DFT results

compound; space group; system; method; result
CoMnS2; R3m; -; r2SCAN meta-GGA; "ρ 3.79 g/cm3; formation energy ΔE_cp relative to the most competing phases 21 meV/atom; crystal binding energy relative to isolated atoms 4.26 eV per atom"
SrLa2MnO6; Pnma; -; r2SCAN+U; volume 13.9 Å^3/atom
CrTh2N3; Immm; (001)-oriented surface; DFT (PBEsol); work function 2.07 eV
Sr2Cu2IrO5; C2/c; -; r2SCAN meta-GGA; net magnetic moment μ 0.01 μ_B/atom